{"formula": "ZnTe", "sg": "No. 216", "case": "C atom occupying a Zn lattice site (CZn), neutral, defect concentration 1 × 10²⁰ cm⁻³", "xc": "HSE06 (partly with r²SCAN force constants) + T-matrix and Boltzmann transport", "remark": "the same calculation in r2SCAN missed its lab check; from a small supercell, whose images affect the defect strongly", "average phonon-defect scattering rate at 0.5 THz due to force-constant changes only [ns⁻¹]": 0.41, "average phonon-defect scattering rate at 1 THz due to force-constant changes only [ns⁻¹]": 16, "average phonon-defect scattering rate at 1.5 THz due to force-constant changes only [ns⁻¹]": 47, "average phonon-defect scattering rate at 2 THz due to force-constant changes only [ns⁻¹]": 36}
{"formula": "beta-Si3N4", "case": "Pt in an interstitial position (Pt(i)), neutral, defect concentration 1 × 10²⁰ cm⁻³", "xc": "HSE06 (partly with r²SCAN force constants) + T-matrix and Boltzmann transport", "remark": "the same calculation in r2SCAN missed its lab check; the change in the bonds probably reaches beyond the atoms calculated; this method makes the pure crystal's conductivity far too high", "average phonon-defect scattering rate at 2 THz due to force-constant changes only [ns⁻¹]": 0.095, "average phonon-defect scattering rate at 3 THz due to force-constant changes only [ns⁻¹]": 3.6, "average phonon-defect scattering rate at 4 THz due to force-constant changes only [ns⁻¹]": 5.1, "average phonon-defect scattering rate at 6 THz due to force-constant changes only [ns⁻¹]": 89, "average phonon-defect scattering rate at 8 THz due to force-constant changes only [ns⁻¹]": 92, "average phonon-defect scattering rate at 12 THz due to force-constant changes only [ns⁻¹]": 98}
{"formula": "zinc-blende GeSi", "case": "Rh atom occupying a Si lattice site (RhSi), ordered model, charge q = 0, spin moment 1 μ_B per defect, n_def = 1×10²⁰ cm⁻³", "xc": "HSE06 (partly with r²SCAN force constants) + T-matrix and Boltzmann transport", "remark": "the same calculation in r2SCAN missed its lab check; leaves out scattering by the defect's spin or reorientation; rough, as its electronic state depends on the k-points; the real, disordered material conducts heat much less well", "average phonon-defect scattering rate at 0.5 THz due to force-constant changes only [ns⁻¹]": 0.72, "average phonon-defect scattering rate at 1 THz due to force-constant changes only [ns⁻¹]": 50, "average phonon-defect scattering rate at 1.5 THz due to force-constant changes only [ns⁻¹]": 260, "average phonon-defect scattering rate at 2 THz due to force-constant changes only [ns⁻¹]": 51, "average phonon-defect scattering rate at 3 THz due to force-constant changes only [ns⁻¹]": 84, "average phonon-defect scattering rate at 4 THz due to force-constant changes only [ns⁻¹]": 82}
{"formula": "ZnInGaO4", "sg": "No. 160", "case": "H atom occupying an O lattice site (HO), ordered cell, site: O (nearest neighbors 1 Ga, 3 Zn), charge state: +1, defect conc.: 1e20 cm^-3, carrier scattering excluded", "xc": "PBEsol (partly with r²SCAN force constants) + T-matrix and Boltzmann transport", "remark": "the same calculation in r2SCAN missed its lab check on dopants that give free carriers; the defect's scattering is probably a little low; the real, disordered material conducts heat much less well", "average phonon-defect scattering rate at 0.5 THz due to force-constant changes only [ns⁻¹]": 0.0079, "average phonon-defect scattering rate at 1 THz due to force-constant changes only [ns⁻¹]": 0.19, "average phonon-defect scattering rate at 1.5 THz due to force-constant changes only [ns⁻¹]": 1.8}
{"formula": "wurtzite AlN", "case": "Mo atom occupying an Al lattice site (MoAl), 1 × 10^20 defects per cm^3, each with charge -1 and 4 unpaired electrons, no phonon scattering by free carriers", "xc": "r²SCAN + T-matrix and Boltzmann transport", "remark": "this method missed its lab check on dopants that give free carriers; the defect's scattering is probably a little low; leaves out scattering by the defect's spin or reorientation; rough, as an atom is too loosely held to be harmonic", "average phonon-defect scattering rate at 2 THz due to force-constant changes only [ns⁻¹]": 13, "average phonon-defect scattering rate at 3 THz due to force-constant changes only [ns⁻¹]": 40, "average phonon-defect scattering rate at 4 THz due to force-constant changes only [ns⁻¹]": 69, "average phonon-defect scattering rate at 6 THz due to force-constant changes only [ns⁻¹]": 140, "average phonon-defect scattering rate at 8 THz due to force-constant changes only [ns⁻¹]": 110, "average phonon-defect scattering rate at 12 THz due to force-constant changes only [ns⁻¹]": 110}
{"formula": "4H-SiC", "case": "W atom occupying a C lattice site (WC), 4H, C(h) site, q = +2, W off-site in an interstitial-vacancy-like geometry, no phonon-carrier scattering, n_def = 1e20 cm⁻³", "xc": "PBEsol (partly with r²SCAN force constants) + T-matrix and Boltzmann transport", "remark": "the same calculation in r2SCAN missed its lab check on dopants that give free carriers; the defect's scattering is probably a little low; from a small supercell, whose images affect the defect strongly", "average phonon-defect scattering rate at 2 THz due to force-constant changes only [ns⁻¹]": 1.2, "average phonon-defect scattering rate at 3 THz due to force-constant changes only [ns⁻¹]": 10, "average phonon-defect scattering rate at 4 THz due to force-constant changes only [ns⁻¹]": 170, "average phonon-defect scattering rate at 6 THz due to force-constant changes only [ns⁻¹]": 110, "average phonon-defect scattering rate at 8 THz due to force-constant changes only [ns⁻¹]": 190, "average phonon-defect scattering rate at 12 THz due to force-constant changes only [ns⁻¹]": 200}
{"formula": "monoclinic Ga2O3", "case": "Gd atom occupying a Ga lattice site (GdGa), oct. Ga site, uncharged, defect conc. 1E20/cm³", "xc": "r²SCAN + T-matrix and Boltzmann transport", "remark": "this method missed its lab check; the longest shear waves are probably too slow", "average phonon-defect scattering rate at 1 THz due to force-constant changes only [ns⁻¹]": 0.44}
{"formula": "ZnO (zinc monoxide)", "case": "K-for-Zn substitution, 1E20 defects/cc, defect charge -1, free-carrier scattering off", "xc": "r²SCAN + T-matrix and Boltzmann transport", "remark": "this method missed its lab check on dopants that give free carriers; the defect's scattering is probably a little low", "average phonon-defect scattering rate at 1.5 THz due to force-constant changes only [ns⁻¹]": 24, "average phonon-defect scattering rate at 2 THz due to force-constant changes only [ns⁻¹]": 140, "average phonon-defect scattering rate at 3 THz due to force-constant changes only [ns⁻¹]": 57, "average phonon-defect scattering rate at 4 THz due to force-constant changes only [ns⁻¹]": 49}